Calculated properties

Crystal  System  Method  Remark  Result
amorphous In-Ga-Zn-O (In:Ga:Zn = 2:3:1)  O atom (neighbours Ga at 1.87 Å (which has 4 O), Zn at 1.89 Å (4 O), In at 2.15 Å (6 O), In at 2.20 Å (6 O); 3.97 Å from the defect) at an O vacancy (charge 0; the missing O was bonded to 1 In and 2 Ga; nearest metals In at 1.3 Å, Ga at 1.8 Å, Ga at 2.4 Å, In at 3.3 Å and Zn at 3.5 Å)  HSE06 on r2SCAN geometries  such values missed their lab check; a learned potential made the glass; the sign means little, as η is near 1  quadrupole coupling C_Q of ¹⁷O 1.11 MHz; field-gradient asymmetry η 0.92
ZrO₂(-111) (monoclinic, clean surface)  C atom (bonded to 3 H and N; C-N 1.45 Å; one of 7 alike) of intact adsorbed Zr(NMe2)4, adsorbed at a surface density of 0.75 × 10¹⁴ per cm²  PBEsol ΔSCF on r2SCAN+rVV10 geometries  not checked against measurements; at best metastable, as a reacted form is lower  core-level C 1s binding-energy shift (relative to C bonded to 3 H and N in gaseous Zr(NMe2)4, a mean over 8 such atoms) -0.38 eV
3C-SiC (F-43m) at a substitutional O doping level of 7.6×10²⁰/cm³ (1.56% of Si sites)  periodically repeated neutral impurities of C2v symmetry, r2SCAN lattice of the pure host, spin-orbit coupling not included  TASK on r2SCAN geometries  not checked against measurements; other states lie between the host-like edges  computed change in the band gap on doping (between the host-like band edges) 0.077 eV
pristine NiAl(110)  ordered monolayer of the carboxylic acid C11H5F17O2 (R-COOH → RCOO* + ½ H2, R = 1H,1H,2H,2H-perfluorodecyl), 3.46 × 10¹⁴ molecules/cm², 2 per cell  BEEF-vdW on rev-vdW-DF2 geometries  this kind of calculation missed its lab check; such changes were mostly too negative  change in work function on coating 0.18 eV
α-quartz SiO₂  Cd dopant on a Si site, charge -1, spin 1/2, about C1 symmetry, nucleus: Si with 4 O at 1.57 to 1.64 Å, 4.13 Å from the atom with the most spin  HSE06  the isotropic part lacks core polarization  principal ²⁹Si hyperfine value (smallest in size) 0.37 MHz; principal ²⁹Si hyperfine value (middle in size) 1.08 MHz; principal ²⁹Si hyperfine value (largest in size) 1.38 MHz
zircon-type HfSiO₄  complex formed by a P dopant on a Si site and an Y dopant on a Hf site, charge +1, spin 1/2, about Cs symmetry, nucleus: P with 4 O at 1.53 to 1.54 Å, part of the defect, 5.28 Å from the atom with the most spin  PBEsol on HSE06 geometries  -  net spin on the atom (in its Voronoi cell) 0.000 electrons
N₂H₄* → NH₂NH* + H* on acac-precovered Ir(111) (3.1 acac/nm²)  1.61 nm² cell, acac: acetylacetonate  rev-vdW-DF2  not checked against measurements; the layer rearranges into a higher form than its reference, and a lower one may exist; the layer rearranges into a lower form than its reference; the layer has a lower arrangement that the search missed; the search may have missed a lower arrangement of the layer  reaction energy (each species adsorbed separately) 0.40 eV
clean Cu(111)  reaction NH2* → NH* + H* (ligand's decomposition on a metal; following NH3 → NH2* + H), 0.88 nm² slab cell  RPBE//r2SCAN+rVV10  not checked against measurements  reaction energy 0.71 eV; reaction energy (to the product, at the best site found) 0.63 eV